DFT results

A (010) slab of scandium selenide Sc5Se3 (space group Pnma) was studied in DFT-r2SCAN, where its WF equals 3.09 eV. A (10-12) slab of intermetallic YZnSn (space group P63/mmc) was studied in r2SCAN+rVV10, where its WF equals 4.20 eV. A (100) slab of Cu2GeSe4 (space group I-42m) was studied in r2SCAN+rVV10, where its WF equals 4.95 eV. The (010) surface of ScAgAl2 (space group Pnma) was studied in DFT-r2SCAN, where its WF equals 4.22 eV. A (110) slab of iron nickel boride Fe2NiB (space group I-4) was studied in DFT-r2SCAN, where its WF equals 4.51 eV. The (112) surface of PrAg2Si2 (space group I4/mmm) was studied in DFT-r2SCAN, where its WF equals 4.19 eV. A (10-10) slab of barium molybdenum nitride Ba3MoN3 (space group P63/m) was studied in DFT-r2SCAN, where its WF equals 2.29 eV. Within DFT-r2SCAN, a (20-21) slab of tungsten boride WB4 (space group P63/mmc) is found to have a WF of 5.25 eV. A (111) slab of niobium nickel silicide Nb4NiSi (space group P4/mcc) (non-spin-polarized) was studied in DFT-r2SCAN, where its WF equals 4.07 eV. A (110) slab of intermetallic Gd3Pt (space group Pnma) was studied in DFT-r2SCAN, where its WF equals 3.29 eV. Within DFT-r2SCAN, a (111) slab of SmSbS (space group P4/nmm) is found to have a WF of 3.96 eV. A (001) slab of niobium telluride Nb5Te2 (space group I4/mmm) was studied in r2SCAN+rVV10, where its WF equals 4.00 eV. Within DFT-r2SCAN, a (11-1) slab of intermetallic Mg7Pd2Ga2 (space group C2/m) is found to have a WF of 3.79 eV. A (100) slab of intermetallic Mn5Co6Ga (space group Cmmm) was studied in DFT-r2SCAN, where its WF equals 4.46 eV. Within r2SCAN+rVV10, a (101) slab of intermetallic V8Sn (space group I4/mmm) is found to have a WF of 3.76 eV. Within DFT-r2SCAN, the (0001) surface of Ta5Al3B (space group P63/mcm) is found to have a WF of 3.84 eV.